Computed values

orthorhombic Zr2B3 in Cmcm, No. 63, -1% uniaxial strain along [001] by r2SCAN+SOC => D(E) averaged from about 0.2 eV below to about 0.2 eV above E_F 0.356 states/eV per atom